Computed values

Hf5Ge2Si2 (space group Pnma), (010) surface
functional: r²SCAN
remark: on (010), with the saddle 0.90 eV below the gas
barrier to splitting gaseous H2O in r2SCAN: 0.00 eV